DFT results

| Compound | Space group | System | Theory | Remark | Calculated bandgap energy [eV] | measured |
|---|---|---|---|---|---|---|
| CoFeNiPt | Pmmm, no. 47 | -0.5% biaxial strain in the (001) plane | GGA-PBEsol | - | 0.00 | - |
| NiCoSn4 | I422 | - | optB86b-vdW | - | 0.00 | - |
| Ni$_{2}$O$_{6}$SnZr | R3, no. 146 | spins ferromagnetic | HLE17 | - | 1.85 | - |
| GeOSr$_{3}$ | Pnma, no. 62 | -1.2% uniaxial strain along [010] | HSE | doubtful: the k-mesh, or the interpolation on it, may be too coarse | 0.89 | - |
| Au$_{2}$CoNi$_{2}$ | I4mm, no. 107 | on the lattice of CoPd2Ni2 | HSE | - | 0.00 | - |
| Ni$_{2}$Sn$_{2}$Sr | I4/mmm, no. 139 | - | HSE | - | 0.00 | - |
| C$_{6}$H$_{2}$I$_{2}$N$_{2}$O | P2$_{1}$2$_{1}$2$_{1}$, no. 19 | - | LDA | - | 1.55 | - |
| MnO | Cm, no. 8 | at 8 GPa | SCAN | - | 0.60 | MnO (manganosite, Fm-3m) at ambient pressure: band gap 3.6 eV |
| MoCo4Al5 | P4/mmm | -3% biaxial strain in the (100) plane | HSE | - | 0.00 | - |
| rhombohedral lanthanum chromium oxide | - | - | HSE | - | 4.47 | LaCrO3 (orthorhombic, Pnma): optical gap 3.4 eV (optical measurement) |
| CoRh$_{4}$Zr$_{5}$ | P4/mmm, no. 123 | - | r2SCAN+SOC | - | 0.00 | - |
| Cu$_{2}$InNaSe$_{4}$Ti | P$\bar{4}$2m, no. 111 | on the lattice of Cu2AgInTiSe4 | DSH | - | 2.28 | - |